Cu4YP2 (P42/mnm, No. 136) by r²SCAN => electric field gradient Vzz at P 3.85 ×10²¹ V/m², η of the EFG at P 0.93
PdTeSe (Pmn21) by r²SCAN => electric field gradient Vzz at Te 41.7 ×10²¹ V/m², η of the EFG at Te 0.38, electric field gradient Vzz at Se 27.1 ×10²¹ V/m², η of the EFG at Se 0.36
Ga4Pt3MnLa2 (P-4m2, No. 115) by r²SCAN => electric field gradient Vzz at La 7.78 ×10²¹ V/m², η of the EFG at La 0.32, La quadrupolar coupling constant CQ (absolute value) 38.7 MHz, highest pure quadrupole resonance frequency of lanthanum 8.22 MHz, electric field gradient Vzz at Mn 0.37 ×10²¹ V/m², η of the EFG at Mn 0.32
ordered CuIn0.5Ga0.5Te2 (I-42m, No. 121) by r2SCAN+rVV10 => electric field gradient Vzz at Te -26.9 ×10²¹ V/m², η of the EFG at Te 0.63
InAu2Ti2 (P4/mbm, No. 127) by r²SCAN => electric field gradient Vzz at Ti 5.84 ×10²¹ V/m², η of the EFG at Ti 0.27, Ti quadrupolar coupling constant CQ (absolute value) 34.9 MHz, highest pure quadrupole resonance frequency of titanium 7.42 MHz, electric field gradient Vzz at In 4.31 ×10²¹ V/m², η of the EFG at In 0.00
MgMo2Si2 (P4/mbm) by r²SCAN => electric field gradient Vzz at Mg -0.44 ×10²¹ V/m², η of the EFG at Mg 0.00, Mg quadrupolar coupling constant CQ (absolute value) 2.13 MHz, highest pure quadrupole resonance frequency of magnesium 0.638 MHz, electric field gradient Vzz at Mo -4.52 ×10²¹ V/m², η of the EFG at Mo 0.77
Sn2Ba6N (P21/c, No. 14) by r²SCAN => electric field gradient Vzz at Sn -3.48 ×10²¹ V/m², η of the EFG at Sn 0.95, electric field gradient Vzz at N -0.096 ×10²¹ V/m², η of the EFG at N 0.76, N quadrupolar coupling constant CQ (absolute value) 0.048 MHz, highest pure quadrupole resonance frequency of nitrogen 0.045 MHz
CaSrGeS4 (P21/m, No. 11) by r²SCAN => electric field gradient Vzz at Sr -3.13 ×10²¹ V/m², η of the EFG at Sr 0.04, Sr quadrupolar coupling constant CQ (absolute value) 23.1 MHz, highest pure quadrupole resonance frequency of strontium 3.84 MHz, electric field gradient Vzz at Ca 1.97 ×10²¹ V/m², η of the EFG at Ca 0.83
Al3Rh2Nb (P4/mmm, No. 123) by r²SCAN => electric field gradient Vzz at Nb 6.90 ×10²¹ V/m², η of the EFG at Nb 0.00, Nb quadrupolar coupling constant CQ (absolute value) 53.4 MHz, highest pure quadrupole resonance frequency of niobium 8.90 MHz, electric field gradient Vzz at Rh 2.98 ×10²¹ V/m², η of the EFG at Rh 0.00
La4IrAsSe2 (P2/m) by r2SCAN+rVV10 => electric field gradient Vzz at As -3.89 ×10²¹ V/m², η of the EFG at As 0.66, As quadrupolar coupling constant CQ (absolute value) 29.2 MHz, highest pure quadrupole resonance frequency of arsenic 15.6 MHz
ZrAu2Zn3 (P6/mmm) by r²SCAN => electric field gradient Vzz at Zr 8.02 ×10²¹ V/m², η of the EFG at Zr 0.00, Zr quadrupolar coupling constant CQ (absolute value) 34.1 MHz, highest pure quadrupole resonance frequency of zirconium 10.2 MHz, electric field gradient Vzz at Zn 2.96 ×10²¹ V/m², η of the EFG at Zn 0.73
GaPd2Sr2 (Fdd2, No. 43) by r²SCAN => electric field gradient Vzz at Sr -6.91 ×10²¹ V/m², η of the EFG at Sr 0.82, Sr quadrupolar coupling constant CQ (absolute value) 51.0 MHz, highest pure quadrupole resonance frequency of strontium 8.01 MHz, electric field gradient Vzz at Pd -10.3 ×10²¹ V/m², η of the EFG at Pd 0.71
Cd2AgIO6 (R3, No. 146) by r²SCAN => electric field gradient Vzz at Ag 4.97 ×10²¹ V/m², η of the EFG at Ag 0.00, electric field gradient Vzz at I 1.20 ×10²¹ V/m², η of the EFG at I 0.00, I quadrupolar coupling constant CQ (absolute value) 20.0 MHz, highest pure quadrupole resonance frequency of iodine 5.99 MHz
ZnPd4Ba2As3 (P-4m2, No. 115) by r²SCAN => electric field gradient Vzz at Ba 2.18 ×10²¹ V/m², η of the EFG at Ba 0.27, Ba quadrupolar coupling constant CQ (absolute value) 12.4 MHz, highest pure quadrupole resonance frequency of barium 6.28 MHz, electric field gradient Vzz at Zn 3.87 ×10²¹ V/m², η of the EFG at Zn 0.00
Pd2Sc3 (P4/mbm, No. 127) by r²SCAN => electric field gradient Vzz at Pd -6.60 ×10²¹ V/m², η of the EFG at Pd 0.43, Pd quadrupolar coupling constant CQ (absolute value) 105 MHz, highest pure quadrupole resonance frequency of palladium 30.6 MHz
Ag2BaP4 (Fddd, No. 70) by r²SCAN => electric field gradient Vzz at Ba 12.0 ×10²¹ V/m², η of the EFG at Ba 0.22, Ba quadrupolar coupling constant CQ (absolute value) 68.7 MHz, highest pure quadrupole resonance frequency of barium 34.6 MHz, electric field gradient Vzz at Ag 2.75 ×10²¹ V/m², η of the EFG at Ag 0.75